## reactant complex of the gas-phase reaction Si(CH3)2(N(CH3)2)2 + Si(NH2)(OSiH3)3 → Si(CH3)2(N(CH3)2)(NHSi(OSiH3)3) + HN(CH3)2, singlet; second reactant: a molecular model of an amino group on oxide; surface modeled: silicon oxynitride
ωB97X-D3(BJ) results
Si–N distance (bond broken in the reaction): 1.75 Å
Si–N Mayer BO (bond cleaved in the reaction): 0.95
H–N distance (bond broken in the reaction): 1.02 Å
H–N Mayer BO (bond cleaved in the reaction): 0.91
Si-N internuclear distance for the bond formed in going from reactants to products: 4.02 Å
Mayer bond order (MBO) of the Si–N bond created during the reaction: 0.00

## Ba + Ir system (two neutral atoms in free space), lowest electronic state found, relative to the separate atoms
scalar-relativistic MP2 results
remark: not checked against measurements; less sure, as one determinant describes the pair poorly
E_int at R = 0.6 Å: 2513.4 eV
E_int at R = 0.8 Å: 866.5 eV
E_int at R = 0.9 Å: 537.4 eV

## aqueous conversion of [MoO2(C4H4O6)(OH)(H2O)]⁻ (distorted octahedral, singlet, ligand bound by 1 alcohol O and 1 carboxyl O, protonated at alcohol O and carboxyl O) to [MoO2(C4H4O6)(OH)]⁻ (octahedral, singlet, ligand bound by 1 alcohol O and 2 carboxyl O, protonated at alcohol O and carboxyl O), balanced by liquid water; ligand, in any protonation state: L-tartrate
ωB97M-V/SMD//B3LYP-D4 with no outer waters results
remark: not checked against measurements
Gibbs energy change under standard-state conditions at 25 °C: -3.5 kJ/mol

## amorphous InGaZnO4 with 6.9 OH per nm², C atom (bonded to H, 2 C and Mg; C-C 1.39 to 1.47 Å, C-Mg 2.56 Å) of intact adsorbed MgCp2, coverage 0.86 per nm²
r²SCAN+rVV10 results
remark: one small patch, and a learned potential made the glass; the surface is metastable, as it has a lower form; partly dissociated, with a bond stretched by over 18%; a bond of the surface opens
internuclear distance of the carbon-hydrogen bond: 1.09 Å
height along the surface normal, measured from the adsorbate-free slab's topmost heavy atom: 0.0 Å